First-principles data

1. Cu7Si [Fm-3m]: r2SCAN meta-GGA V/N 12 A^3/atom
2. Sr2TlInBr2Cl4 [P1]: r2SCAN meta-GGA direction-averaged optical dielectric constant 3.113, mean long-wavelength refractive index 1.764
3. Rb2AsOF5 [I4mm], under biaxial strain of -1% in the (110) plane: SCAN calculated band-gap energy 4.0 eV
4. perovskite MgGeO3 [Pnma]: r2SCAN+rVV10 (remark: doubtful) hole effective mass (harmonic mean over directions) 1.796 m0
5. F [Fmmm]: r2SCAN-L calculated direct band gap 3.142 eV
6. TiCo2Ge [Fm-3m], under biaxial strain of +1% in the (110) plane: DFT (PBEsol) (remark: without LO-TO splitting) highest Γ-point phonon frequency 258 cm-1
7. monoclinic Ba2BiSbO6, under uniaxial strain of +2% in the [100] direction: r2SCAN+D3(BJ)-ATM+SOC calculated band-gap energy 2.0 eV
8. Ti6O [P-31m], +2.4% uniaxial strain along [0001]: PBEsol+DMFT largest screened d-shell local moment in the paramagnetic phase 0.141 μB, maximum instantaneous local moment of a d shell 1.652 μB, quasiparticle mass enhancement factor m*/m_b 1.264
9. La2In2O2Se3S [Pmc2_1]: r2SCAN meta-GGA ΔH_f -1.9 eV per atom
10. Ni4SnSiO8 [F-43m]: HSE06 hybrid DFT volumetric mass density 5.904 g/cc, average distance from each atom to its closest neighbor 1.862 angstrom, lattice constant a 8.307 angstrom, Si–neighbour distance averaged over the 4 closest atoms 1.671 angstrom, Sn–neighbour distance averaged over the 4 closest atoms 1.937 angstrom
11. Ga3AlN3P [R3m]: optB88-vdW calculated direct band gap 0.252 eV
12. Ta4Mo3 [P6/mmm]: r2SCAN meta-GGA (remark: doubtful) volumetric mass density 13.77 g/cc